Calculated properties

- an As vacancy near the interface of Al2O3 on In0.5Ga0.5As(110), 0.6 Å into the In0.5Ga0.5As from interface 1, the upper (110) face of In0.5Ga0.5As against Al2O3, at a site bonded to 1 Al + 2 Ga + 1 In: DFT-HSE06 (remark: one site in one model) total spin magnetization in charge state +1 0.00 μB, shortest distance between neighbouring atoms across the vacancy, Ga-In, charge state +1 2.86 angstrom
- amorphous HfO2 with 6.7 OH per nm², S atom (in a molecule with no bond to the surface; bonded to 3 O and C) of intact adsorbed MeSO3H, coverage 0.84 per nm²: PBEsol ΔSCF on r2SCAN+rVV10 geometries (remark: not checked against measurements; one small patch, and a learned potential made the glass; at best metastable, as a reacted form is lower) S 2p3/2 core-electron binding energy shift (ΔCEBE) from S attached to 3 O and one C in gaseous MsOH -1.66 eV
- amorphous In-Zn mixed oxide with a molar In-to-Zn ratio of 2:1, O atom (neighbours Zn at 2.04 Å (which has 4 O), In at 2.14 Å (6 O), In at 2.17 Å (6 O), In at 2.21 Å (6 O)), quenched, defect-free, sample ID 8, 1 eV broadening applied, energy calibrant: measured ZnO peak: r2SCAN with a full core hole (remark: such values missed their lab check; a learned potential made the glass) oxygen K-edge photoabsorption onset (defined by σ reaching 0.25 Mb) 531.80 eV, absorption-weighted mean photon energy ⟨E⟩ at the O K edge from 528 to 548 eV 538.43 eV, O K-edge XAS peak position (1st of 3 peaks) 533.6 eV, photon energy of O K-edge absorption peak 2 of 3 536.1 eV, O K-edge XAS peak energy E<sub>peak</sub> (3rd of 3) 537.9 eV
- wurtzite GaN (space group P63mc), B on Ga's site next to Fe on Ga's site, charge +1, spin 3, about C1 symmetry, nucleus: Fe with 4 N at 1.94 to 2.06 Å, part of the defect and with the most spin: r2SCAN on HSE06 geometries (remark: transition-metal guests' couplings missed their lab check; a state with opposed spins is lower; not HSE06's ground state; the orbital term is left out, and may be large) isotropic ⁵⁷Fe hyperfine coupling constant A<sub>iso</sub> -9.00 MHz, ⁵⁷Fe dipolar hyperfine parameter A<sub>dip</sub> (A∥ = A<sub>iso</sub> + 2A_dip) -0.17 MHz
- gaseous AsO2Cl, name: chlorodioxoarsenic: binary-encounter-Bethe (BEB) theory on G0W0 levels//ωB97X-D3(BJ) (remark: not checked against measurements) total electron ionization cross section at 200 eV 7.38 Å², total electron ionization cross section at 500 eV 4.45 Å², total electron ionization cross section at 1000 eV 2.72 Å²
- Q³ α-cristobalite SiO<sub>2</sub>(101) surface (4.9 SiOH nm⁻²), band of the O-H stretch of OH bonded to Hf and O (one mode per cell) at the reacting site after the step O-HfCl3* + H2O2 → O-HfCl2(OOH)* + HCl (earlier: HfCl4 binds at O-H and loses Cl as HCl), supercell cross-section 1.6 nm²: DFT-PBEsol (remark: not checked against measurements; the product may have lower forms) infrared intensity per cell for polarization perpendicular to the surface 44 km/mol
- gas-phase ligand exchange PtH2(MeCp)(CH3) + AlH3 → PtH3(MeCp) + AlH2(CH3): CCSD(T)//ωB97X-D3(BJ) (remark: not checked against measurements) enthalpy of reaction at 298 K -63.6 kJ mol⁻¹
- amorphous Ga-Zn mixed oxide with a molar Ga-to-Zn ratio of 5:1, Ga atom (neighbours O at 1.79, 1.83, 1.87 and 1.89 Å; nearest metal Ga at 3.05 Å; 4.66 Å from the defect) at an O vacancy holding one H (charge 0; as H on metal; the missing O was bonded to 3 Ga; nearest metals Ga at 1.6 Å, Ga at 1.7 Å, Ga at 2.3 Å, Ga at 3.3 Å and Ga at 3.4 Å): HSE06 on r2SCAN geometries (remark: not checked against measurements; a learned potential made the glass; this method's Ga and In couplings were 30 to 70% too small in two measured radicals; the isotropic part lacks core polarization; this form is never the stable one in HSE06) ⁶⁹Ga Fermi-contact hyperfine constant 41.4 MHz, smallest-magnitude ⁶⁹Ga A-tensor principal value 39.5 MHz, intermediate-magnitude ⁶⁹Ga A-tensor principal component 39.7 MHz, gallium-69 principal hyperfine parameter A of largest magnitude 45.1 MHz
- amorphous-phase Ga<sub>2</sub>O<sub>3</sub>, O atom (bonded to 3 Ga at 1.90 to 1.92 Å), no defects, quench #7: HSE06 on r2SCAN geometries (remark: such values missed their lab check; a learned potential made the glass) ¹⁷O QCC (C_Q) 5.68 MHz
- Ge4 S3 Se1 (space group P-1, triclinic), F in an interstitial position (F<sub>i</sub>), alloy with ordered site occupancies: DFT-HSE06 (remark: a lower state may be missing; this method missed its lab check) most positive stable charge state 1 e, q<sub>min</sub> (lowest stable charge state) -1 e
- Zn,W-codoped polar orthorhombic ZrO<sub>2</sub> (Pca2₁) with 6.25% Zn and 6.25% W on the cation sites, relaxed lattice parameters and positions (zero stress), one Zr<sub>28</sub>Zn<sub>2</sub>W<sub>2</sub>O<sub>64</sub> SQS, no configurational averaging: DFT-HSE06 (remark: not checked against measurements) direction-averaged optical permittivity 4.71
- amorphous Ga-Zn mixed oxide with a molar Ga-to-Zn ratio of 1:5, O atom (bonded to 4 Zn; 3.77 Å from the defect) at interstitial H (charge +1; as a hydroxyl; nearest metals Zn at 2.5 Å, Zn at 2.5 Å, Ga at 2.7 Å, Zn at 2.9 Å and Zn at 3.3 Å): HSE06 on r2SCAN geometries (remark: such values missed their lab check; a learned potential made the glass) ¹⁷O QCC (C_Q) 1.48 MHz
- Zn<sub>2</sub>SnO<sub>4</sub> (P<sub>4122</sub>) with 6.25% of the Zn sites occupied by W (1.5×10²¹ cm⁻³), periodically repeated neutral dopants, site with 6 O neighbors and point symmetry 2, r2SCAN lattice constants of the pristine host, no SOC: LAK on r2SCAN geometries (remark: not checked against measurements) band centre of the majority-spin W d states in the conduction band above the VBM 2.59 eV, E<sub>min</sub>(W d, majority spin, CB) − E<sub>VBM</sub> 2.30 eV, upper edge of the majority-spin W d band in the conduction band, above the VBM 2.76 eV, percent occupancy of the majority-spin W d resonant level in the conduction band 100 %, share on W of the majority-spin W d level in the conduction band 77 %
- orthorhombic antipolar HfO<sub>2</sub> (space group No. 61, Pbca) containing lanthanum on 9.38% and phosphorus on 9.38% of its cation sites, relaxed lattice parameters and positions (zero stress), one Hf<sub>26</sub>La<sub>3</sub>P<sub>3</sub>O<sub>64</sub> SQS, no configurational averaging: DFT-PBEsol (remark: not checked against measurements) smallest pseudocubic lattice constant 5.034 angstrom, pseudocubic lattice parameter b<sub>pc</sub>, with a<sub>pc</sub> ≤ b<sub>pc</sub> ≤ c<sub>pc</sub> 5.068 angstrom, max(a<sub>pc</sub>, b<sub>pc</sub>, c<sub>pc</sub>) 5.304 angstrom
- amorphous phase of In-Ga-Zn-O with 1:3:2 cation stoichiometry, O atom (bonded to 2 Ga and 1 Zn; 2.96 Å from the defect) at an O vacancy holding one H (charge +1; as H on metal; the missing O was bonded to 3 Ga; nearest metals Ga at 1.8 Å, Ga at 1.8 Å, Ga at 3.3 Å, Ga at 3.4 Å and Ga at 3.4 Å): DFT-r2SCAN (remark: not checked against measurements; a learned potential made the glass; without the cell's charged background, about 0.2 eV higher per unit of positive charge; with the core hole its sign may differ) O 1s binding energy shift in the initial-state approximation, relative to the O mean in the pristine film 0.28 eV, defect-induced initial-state shift in the O 1s binding energy of the same atom 0.12 eV
- C1 Ta1 (space group Fm-3m, cubic), pure shear stress on the (110) plane in the [1-10] direction: DFT-r2SCAN (remark: past the first instability in r2SCAN) strain along the plane normal under 10.5% shear 1.6 %, strain along the plane normal under 14% shear 3.0 %, strain along the plane normal under 17.5% shear 4.8 %, strain along the plane normal under 19.8% shear 6.3 %, strain along the plane normal under 21% shear 7.1 %, strain along the plane normal under 22.8% shear 8.4 %